Calculated properties

| Formula | Space group | Case | Functional | Result |
|---|---|---|---|---|
| InAuTe2 | Pccm | isolated sheet, number of layers: 2 | r2SCAN+rVV10 | computed min. direct gap 1.596 eV |
| Al3B2As5 | Imm2 | (100) slab, 7.4 Å slab | GAM | computed min. direct gap 0.633 eV |
| NbS2H | R3m | isolated sheet, layer number N = 1 | HSE06+D3 | computed min. direct gap 3.652 eV |
| GeRhTe3 | R-3 | isolated sheet, layer number N = 1 | HSE06+D3 | computed min. direct gap 1.573 eV |
| In6PSb5 | C2 | (100) slab, 20.4 Å slab | DFT-HSE06 | computed min. direct gap 0.810 eV |
| Be2ZnSe3 | Cc | (010) surface, 16.9 Å film | HSEsol | computed min. direct gap 3.616 eV |
| ZnLiRbO2 | I-4m2 | (100) slab, 3.5 Å slab | HISS | computed min. direct gap 3.884 eV |
| Al4InPAs4 | Cm | - | DFT-HSE06 | computed min. direct gap 2.234 eV |
| ZrHf3Se6Te2 | Cm | - | HISS+SOC | computed min. direct gap 0.479 eV |
| Pb6STe5 | P-3m1 | (10-10) slab, 7.8 Å slab | HISS+SOC | computed min. direct gap 0.932 eV |
| TlNa4I5 | Immm | (001) slab, 11.5 Å slab | HSEsol | computed min. direct gap 3.595 eV |
| NaBTiO4 | I-4 | - | HISS | computed min. direct gap 6.822 eV |
| Cd6Se5Te | P31m | - | DFT-HSE06 | computed min. direct gap 1.498 eV |
| Zn3Cd2Se2Te3 | Cm | (010) slab, 8.6 Å slab | N12-SX | computed min. direct gap 2.455 eV |
| Rb2NiSb2 | Cmcm | - | HISS+SOC | computed min. direct gap 1.736 eV; hole effective mass (harmonic mean over directions) 0.845 m₀ |
| Cs2BaCd2O4 | C2/m | (010) surface, 7.9 Å film | DFT-HSE06 | computed min. direct gap 2.832 eV |